Simulation summary

According to vdW-DF-C09, La2Rh (R-3m, no. 166) has an average DOS within approximately ±0.2 eV of the Fermi level of 1.038 states/eV per atom and a ⟨vF⟩ of 3.843 10⁵ m/s.

According to PBEsol, Pd3Ag2 (P4/mmm) (+1% biaxial strain in the (001) plane) has an average DOS within approximately ±0.2 eV of the Fermi level of 0.845 states/eV per atom, an energy relative to the unstrained structure of 1.457 meV per atom and an average in-plane stress (σxx + σyy)/2 (tensile > 0) of 1.264 GPa.

According to HISS+SOC, YGaSiGe (P4/mmm, no. 123) (remark: doubtful: the k-mesh, or the interpolation on it, may be too coarse) has an average DOS within approximately ±0.2 eV of the Fermi level of 0.368 states/eV per atom.

At the r²SCAN+D3(BJ)-ATM level, Hf2VTe6 (C2/m, no. 12) shows an average DOS within approximately ±0.2 eV of the Fermi level of 0.339 states/eV per atom, a spin polarisation near the Fermi level of 45.31 % and a maximum site-projected spin moment of 1.897 μ_B.

According to AM05, ordered PuAs0.75P0.25 (Pm-3m, no. 221) has an average DOS within approximately ±0.2 eV of the Fermi level of 3.814 states/eV per atom, a spin polarisation near the Fermi level of 97.08 % and a maximum site-projected spin moment of 4.898 μ_B.

According to vdW-DF2, Cu2Ni3Sn2 (C2/m) (at 6 GPa) has an average DOS within approximately ±0.2 eV of the Fermi level of 0.602 states/eV per atom.

At the mBEEF level, LuGa2 (P6/mmm, no. 191) shows an average DOS within approximately ±0.2 eV of the Fermi level of 0.358 states/eV per atom and a ⟨vF⟩ of 7.227 10⁵ m/s.

At the r2SCAN level, BePb3S4 (P-43m, no. 215) (in the BeCd3S4 lattice) shows an average DOS within approximately ±0.2 eV of the Fermi level of 0.201 states/eV per atom.